## SrGeO3 [Pm-3m], temperature: 300
Boltzmann equation in PET-MAD, on a structure that the potential relaxed and DFT didn't results
relative coherence contribution to the lattice thermal conductivity at 300 K (BTE, machine-learned potential): 4.83 %
four-phonon scattering fraction for heat-carrying phonons at 300 K (BTE, MLIP): 10.0 %
phonon mean free path at 50% cumulative lattice thermal conductivity at 300 K (BTE, machine-learning potential): 13.5 nm
a-axis lattice thermal conductivity at 300 K (BTE, machine-learned potential): 11.30 W/(m·K)
κ_lat along the b axis at 300 K from the phonon Boltzmann equation with a machine-learned potential: 11.30 W/(m·K)
c-axis lattice thermal conductivity at 300 K from the Boltzmann transport equation with a machine-learned potential: 11.30 W/(m·K)

## FePtSb₆ [No. 12], temperature: 300, grain: 50
Boltzmann equation in PET-MAD, on a structure that the potential relaxed and DFT didn't results
relative coherence contribution to the lattice thermal conductivity at 300 K (BTE, machine-learned potential): 1.04 %
four-phonon scattering fraction for heat-carrying phonons at 300 K (BTE, MLIP): 3.8 %
phonon mean free path at 50% cumulative lattice thermal conductivity at 300 K (BTE, machine-learning potential): 160.4 nm
a-axis lattice thermal conductivity at 300 K (BTE, machine-learned potential): 8.13 W/(m·K)
κ_lat along the b axis at 300 K from the phonon Boltzmann equation with a machine-learned potential: 7.97 W/(m·K)
c-axis lattice thermal conductivity at 300 K from the Boltzmann transport equation with a machine-learned potential: 8.29 W/(m·K)

## Mg₂CdSb₂ [No. 137], temperature: 300
Boltzmann equation in PET-MAD, on a structure that the potential relaxed and DFT didn't results
relative coherence contribution to the lattice thermal conductivity at 300 K (BTE, machine-learned potential): 17.49 %
four-phonon scattering fraction for heat-carrying phonons at 300 K (BTE, MLIP): 9.4 %
phonon mean free path at 50% cumulative lattice thermal conductivity at 300 K (BTE, machine-learning potential): 36.9 nm
a-axis lattice thermal conductivity at 300 K (BTE, machine-learned potential): 1.08 W/(m·K)
κ_lat along the b axis at 300 K from the phonon Boltzmann equation with a machine-learned potential: 1.08 W/(m·K)
c-axis lattice thermal conductivity at 300 K from the Boltzmann transport equation with a machine-learned potential: 0.84 W/(m·K)

## YScO₂S [No. 156], temperature: 300
Boltzmann equation in PET-MAD, on a structure that the potential relaxed and DFT didn't results
relative coherence contribution to the lattice thermal conductivity at 300 K (BTE, machine-learned potential): 2.09 %
four-phonon scattering fraction for heat-carrying phonons at 300 K (BTE, MLIP): 5.3 %
phonon mean free path at 50% cumulative lattice thermal conductivity at 300 K (BTE, machine-learning potential): 20.7 nm
a-axis lattice thermal conductivity at 300 K (BTE, machine-learned potential): 9.24 W/(m·K)
κ_lat along the b axis at 300 K from the phonon Boltzmann equation with a machine-learned potential: 9.24 W/(m·K)
c-axis lattice thermal conductivity at 300 K from the Boltzmann transport equation with a machine-learned potential: 6.71 W/(m·K)

## ordered Mg₀.₅Zn₀.₅S [No. 115], temperature: 300
Boltzmann equation in PET-MAD, on a structure that the potential relaxed and DFT didn't results
relative coherence contribution to the lattice thermal conductivity at 300 K (BTE, machine-learned potential): 0.33 %
four-phonon scattering fraction for heat-carrying phonons at 300 K (BTE, MLIP): 8.6 %
phonon mean free path at 50% cumulative lattice thermal conductivity at 300 K (BTE, machine-learning potential): 111.0 nm
a-axis lattice thermal conductivity at 300 K (BTE, machine-learned potential): 23.16 W/(m·K)
κ_lat along the b axis at 300 K from the phonon Boltzmann equation with a machine-learned potential: 23.16 W/(m·K)
c-axis lattice thermal conductivity at 300 K from the Boltzmann transport equation with a machine-learned potential: 16.81 W/(m·K)

## Rb₂SnTe₃ [No. 2], temperature: 300
Boltzmann equation in PET-MAD, on a structure that the potential relaxed and DFT didn't results
relative coherence contribution to the lattice thermal conductivity at 300 K (BTE, machine-learned potential): 28.21 %
four-phonon scattering fraction for heat-carrying phonons at 300 K (BTE, MLIP): 13.4 %
phonon mean free path at 50% cumulative lattice thermal conductivity at 300 K (BTE, machine-learning potential): 5.5 nm
a-axis lattice thermal conductivity at 300 K (BTE, machine-learned potential): 0.40 W/(m·K)
κ_lat along the b axis at 300 K from the phonon Boltzmann equation with a machine-learned potential: 0.29 W/(m·K)
c-axis lattice thermal conductivity at 300 K from the Boltzmann transport equation with a machine-learned potential: 0.32 W/(m·K)

## BiB₃O₆ [No. 5], temperature: 300
Boltzmann equation in PET-MAD, on a structure that the potential relaxed and DFT didn't results
relative coherence contribution to the lattice thermal conductivity at 300 K (BTE, machine-learned potential): 6.49 %
four-phonon scattering fraction for heat-carrying phonons at 300 K (BTE, MLIP): 16.6 %
phonon mean free path at 50% cumulative lattice thermal conductivity at 300 K (BTE, machine-learning potential): 17.2 nm
a-axis lattice thermal conductivity at 300 K (BTE, machine-learned potential): 7.38 W/(m·K)
κ_lat along the b axis at 300 K from the phonon Boltzmann equation with a machine-learned potential: 3.35 W/(m·K)
c-axis lattice thermal conductivity at 300 K from the Boltzmann transport equation with a machine-learned potential: 3.17 W/(m·K)

## AgCuIn₂Te₄ [No. 82], temperature: 300
Boltzmann equation in PET-MAD, on a structure that the potential relaxed and DFT didn't results
relative coherence contribution to the lattice thermal conductivity at 300 K (BTE, machine-learned potential): 2.52 %
four-phonon scattering fraction for heat-carrying phonons at 300 K (BTE, MLIP): 23.5 %
phonon mean free path at 50% cumulative lattice thermal conductivity at 300 K (BTE, machine-learning potential): 97.6 nm
a-axis lattice thermal conductivity at 300 K (BTE, machine-learned potential): 3.25 W/(m·K)
κ_lat along the b axis at 300 K from the phonon Boltzmann equation with a machine-learned potential: 3.25 W/(m·K)
c-axis lattice thermal conductivity at 300 K from the Boltzmann transport equation with a machine-learned potential: 3.16 W/(m·K)

## SrBiCuTe₃ [No. 62], temperature: 300
Boltzmann equation in PET-MAD, on a structure that the potential relaxed and DFT didn't results
relative coherence contribution to the lattice thermal conductivity at 300 K (BTE, machine-learned potential): 26.51 %
four-phonon scattering fraction for heat-carrying phonons at 300 K (BTE, MLIP): 8.0 %
phonon mean free path at 50% cumulative lattice thermal conductivity at 300 K (BTE, machine-learning potential): 10.6 nm
a-axis lattice thermal conductivity at 300 K (BTE, machine-learned potential): 0.51 W/(m·K)
κ_lat along the b axis at 300 K from the phonon Boltzmann equation with a machine-learned potential: 1.01 W/(m·K)
c-axis lattice thermal conductivity at 300 K from the Boltzmann transport equation with a machine-learned potential: 0.44 W/(m·K)

## SrThAsP [I41md], temperature: 300, grain: 50
Boltzmann equation in PET-MAD, on a structure that the potential relaxed and DFT didn't results
relative coherence contribution to the lattice thermal conductivity at 300 K (BTE, machine-learned potential): 3.02 %
four-phonon scattering fraction for heat-carrying phonons at 300 K (BTE, MLIP): 9.5 %
phonon mean free path at 50% cumulative lattice thermal conductivity at 300 K (BTE, machine-learning potential): 36.5 nm
a-axis lattice thermal conductivity at 300 K (BTE, machine-learned potential): 7.25 W/(m·K)
κ_lat along the b axis at 300 K from the phonon Boltzmann equation with a machine-learned potential: 7.25 W/(m·K)
c-axis lattice thermal conductivity at 300 K from the Boltzmann transport equation with a machine-learned potential: 4.12 W/(m·K)

## La₂Zr₂O₇ [No. 227], temperature: 300
Boltzmann equation in PET-MAD, on a structure that the potential relaxed and DFT didn't results
relative coherence contribution to the lattice thermal conductivity at 300 K (BTE, machine-learned potential): 26.92 %
four-phonon scattering fraction for heat-carrying phonons at 300 K (BTE, MLIP): 12.7 %
phonon mean free path at 50% cumulative lattice thermal conductivity at 300 K (BTE, machine-learning potential): 12.2 nm
a-axis lattice thermal conductivity at 300 K (BTE, machine-learned potential): 2.26 W/(m·K)
κ_lat along the b axis at 300 K from the phonon Boltzmann equation with a machine-learned potential: 2.26 W/(m·K)
c-axis lattice thermal conductivity at 300 K from the Boltzmann transport equation with a machine-learned potential: 2.26 W/(m·K)
experimental value: thermal conductivity = 1.55 W/(m K) (pyrochlore, approximate, at elevated temperature up to about 800 C), thermal conductivity = 1.56 W/(m K) (pyrochlore)

## CuHg₂InTe₄ [No. 82], temperature: 300
Boltzmann equation in PET-MAD, on a structure that the potential relaxed and DFT didn't results
relative coherence contribution to the lattice thermal conductivity at 300 K (BTE, machine-learned potential): 4.86 %
four-phonon scattering fraction for heat-carrying phonons at 300 K (BTE, MLIP): 27.8 %
phonon mean free path at 50% cumulative lattice thermal conductivity at 300 K (BTE, machine-learning potential): 153.6 nm
a-axis lattice thermal conductivity at 300 K (BTE, machine-learned potential): 1.37 W/(m·K)
κ_lat along the b axis at 300 K from the phonon Boltzmann equation with a machine-learned potential: 1.37 W/(m·K)
c-axis lattice thermal conductivity at 300 K from the Boltzmann transport equation with a machine-learned potential: 1.45 W/(m·K)

## RuTeS [No. 198], temperature: 300
Boltzmann equation in PET-MAD, on a structure that the potential relaxed and DFT didn't results
relative coherence contribution to the lattice thermal conductivity at 300 K (BTE, machine-learned potential): 0.73 %
four-phonon scattering fraction for heat-carrying phonons at 300 K (BTE, MLIP): 1.5 %
phonon mean free path at 50% cumulative lattice thermal conductivity at 300 K (BTE, machine-learning potential): 100.7 nm
a-axis lattice thermal conductivity at 300 K (BTE, machine-learned potential): 13.93 W/(m·K)
κ_lat along the b axis at 300 K from the phonon Boltzmann equation with a machine-learned potential: 13.93 W/(m·K)
c-axis lattice thermal conductivity at 300 K from the Boltzmann transport equation with a machine-learned potential: 13.93 W/(m·K)

## Ba₂TiSn₂O₈ [No. 12], temperature: 300
Boltzmann equation in PET-MAD, on a structure that the potential relaxed and DFT didn't results
relative coherence contribution to the lattice thermal conductivity at 300 K (BTE, machine-learned potential): 7.67 %
four-phonon scattering fraction for heat-carrying phonons at 300 K (BTE, MLIP): 5.3 %
phonon mean free path at 50% cumulative lattice thermal conductivity at 300 K (BTE, machine-learning potential): 42.2 nm
a-axis lattice thermal conductivity at 300 K (BTE, machine-learned potential): 3.43 W/(m·K)
κ_lat along the b axis at 300 K from the phonon Boltzmann equation with a machine-learned potential: 4.76 W/(m·K)
c-axis lattice thermal conductivity at 300 K from the Boltzmann transport equation with a machine-learned potential: 4.84 W/(m·K)

## PdO [No. 131], temperature: 300
Boltzmann equation in PET-MAD, on a structure that the potential relaxed and DFT didn't results
relative coherence contribution to the lattice thermal conductivity at 300 K (BTE, machine-learned potential): 0.16 %
four-phonon scattering fraction for heat-carrying phonons at 300 K (BTE, MLIP): 9.2 %
phonon mean free path at 50% cumulative lattice thermal conductivity at 300 K (BTE, machine-learning potential): 112.4 nm
a-axis lattice thermal conductivity at 300 K (BTE, machine-learned potential): 69.08 W/(m·K)
κ_lat along the b axis at 300 K from the phonon Boltzmann equation with a machine-learned potential: 69.08 W/(m·K)
c-axis lattice thermal conductivity at 300 K from the Boltzmann transport equation with a machine-learned potential: 79.39 W/(m·K)

## CuBeAuSiTe₄ [No. 82], temperature: 300
Boltzmann equation in PET-MAD, on a structure that the potential relaxed and DFT didn't results
relative coherence contribution to the lattice thermal conductivity at 300 K (BTE, machine-learned potential): 12.57 %
four-phonon scattering fraction for heat-carrying phonons at 300 K (BTE, MLIP): 23.7 %
phonon mean free path at 50% cumulative lattice thermal conductivity at 300 K (BTE, machine-learning potential): 7.6 nm
a-axis lattice thermal conductivity at 300 K (BTE, machine-learned potential): 0.81 W/(m·K)
κ_lat along the b axis at 300 K from the phonon Boltzmann equation with a machine-learned potential: 0.81 W/(m·K)
c-axis lattice thermal conductivity at 300 K from the Boltzmann transport equation with a machine-learned potential: 0.67 W/(m·K)